compound, space group, theory, result, expt.
Y₄SiSe₃, R3̄m, DFT (PBEsol), magnetic moment per atom 0.00 μB per atom, -
Pd₂NiCu₃O₆, Pmna, hybrid DFT (HSE06), theoretical band gap E_g 2.99 eV, -
PdAs₂O₆, P3̄1m, DFT (r2SCAN), magnetic moment per atom 0.00 μB per atom, -
Nb₃As₂Te₂, R3m, optB86b-vdW, mass per unit volume 7.63 g cm⁻³; energy above the lowest-energy combination of other phases 41 meV atom⁻¹; N(E_F) 0.53 per eV per atom, -
As₂O₂S, P2₁/c, r2SCAN+rVV10, volume per atom 19.0 Å3/atom, -
Mo₂Y₅O₁₂, C2, "Meep, on r2SCAN+U with the gap of HSE06", WGP ER (λ = 248 nm) 9.1 dB; wire-grid polarizer transmittance at 248 nm 68 %, -
ScPbS₃, R3̄, DFT (r2SCAN), ΔE_f -1.21 eV/atom, -
TeO₂, P3₂21, DFT (r2SCAN), modulus of rigidity 29 GPa; elastic modulus (E) 70 GPa, "TeO2 (amorphous): Young's modulus = 50.7 GPa (298 K, ultrasonic); TeO2 (paratellurite, P41212): shear modulus = 20.4 GPa (298 K, isotropic average)"